Simulation summary

Compound  Symmetry  Case  Functional  Remark  Result  measured
SnSSe  P3m1  two-dimensional structure, 1 layer  r²SCAN+D3(BJ)  doubtful  ionization energy 6.30 eV  -
B₃P₂Sb  P3m1  (11-20) surface, 10.2 Å film  r²SCAN+D3(BJ)  -  electron affinity χ 4.73 eV  -
CaRuO₃  Pnma  (100) surface, 5.5 Å film  DFT (PBE)  -  average DOS within approximately ±0.2 eV of the Fermi level 0.669 states/eV per atom  -
Ti2HfCN2  Imm2  (010) surface, 4.3 Å film  DFT (PBEsol)  -  mean distance to the closest neighbouring atom 2.088 Å; slab thickness between the outermost nuclei 2.348 Å; minimum atomic pair distance r_min 2.061 Å  -
IrPtSi₂  P2₁/m  (010) surface, 8.9 Å film  DFT (PBEsol)  doubtful: it includes the strain energy of another functional's geometry  surface formation energy 2.14 J m⁻²  -
Zr₄S₄TeSe₃  -  two-dimensional structure  HSE06 hybrid DFT  doubtful  ionization energy 5.76 eV  -
TaWCo₄  P-6m2  -  DFT-LDA  -  average DOS within approximately ±0.4 eV of the Fermi level 1.458 states/eV per atom  -
LiCuClBr  P3m1  (11-20) surface, 3.9 Å film  DFT (PBEsol)  -  ionization energy 5.16 eV  -
Pt₂GeSi  Pmn2₁  (100) surface, 5.4 Å film  DFT (PBEsol)  -  mean distance to the closest neighbouring atom 2.404 Å; slab thickness between the outermost nuclei 3.811 Å; minimum atomic pair distance r_min 2.362 Å  -
cubic BAs  -  -  DFT-LDA  -  mean clamped-ion dielectric constant 9.856; orientationally averaged refractive index in the long-wavelength limit 3.139; birefringence Δn (ne − no) 0.000  refractive index = 3.29 (zincblende, 298 K)
NbN  -  film, in (10-10) orientation,, about 8 Å thick, with Mo for the outermost Nb  DFT (PBE)  -  average DOS within approximately ±0.2 eV of the Fermi level 0.515 states/eV per atom; spin polarization around the Fermi energy 39.69 %  -
AlF3  Pm-3m  neutral H interstitial, 32-atom cell, Al-rich  DFT (PBEsol)  -  defect formation enthalpy ΔHf 2.49 eV  -
In₂Ga₂AlAs₅  Cm  (010) surface, 4.1 Å film  DFT-LDA  -  mean distance to the closest neighbouring atom 2.426 Å; slab thickness between the outermost nuclei 2.828 Å; minimum atomic pair distance r_min 2.385 Å  -
HfZrTiN₃  P3m1  neutral vacant nitrogen site (next to 3 Hf and 3 Zr), 24-atom cell  DFT (PBEsol)  -  mean radial displacement of the defect's first coordination shell (positive outward) 0.028 Å; maximum atomic displacement in the host lattice 0.029 Å  -
Hf4Al2CN  P-3m1  neutral C-on-N antisite, 32-atom cell  DFT (PBE)  -  mean radial displacement of the defect's first coordination shell (positive outward) 0.002 Å; maximum atomic displacement in the host lattice 0.015 Å  -
Sn3Si5C4  Pm  -  DFT (PBE)  -  average volume per atom 16.4 Å^3/atom  -
Pb₂SSe  R-3m  (11-20) surface, 8.6 Å film  DFT (PBE)  -  surface formation energy 0.24 J m⁻²  -
IrPt₂  Immm  -  MACE-MPA-0 (machine-learned potential)  -  ΔEf 0.08 eV atom⁻¹  -
Cd₂Zn₂PbGeO₈  Pmm2  -  DFT (PBE)  -  ΔEf -1.19 eV atom⁻¹  -
CaCl₂  -  film, in (111) orientation,, about 8 Å thick, with Br for the outermost Cl  HSE06@PBE  -  theoretical min. direct gap 6.483 eV  -
SnSi₅C₆  C2  neutral carbon self-interstitial, 36-atom cell, from the pure elements  r²SCAN+rVV10  doubtful: it includes the strain energy of another functional's geometry  defect formation enthalpy ΔHf 5.69 eV  -
Cs₂GeCS  P-6m2  (11-20) surface, 3.6 Å film  DFT (PBEsol)  -  work function Φ 3.66 eV  -
KSn2AsBr2  P-6m2  (11-20) surface, 8.3 Å film  DFT (PBEsol)  -  surface formation energy 0.26 J m⁻²  -
TaNbC₂  P-6m2  (11-20) surface, 5.6 Å film  r2SCAN meta-GGA  -  work function Φ 3.80 eV  -